DFT results

According to r2SCAN+rVV10, a random alloy of Hf0.952Mo0.048S2 [P-3m1] has a mean sizes of spin moments in atomic spheres (Mo) of 1.28 μB.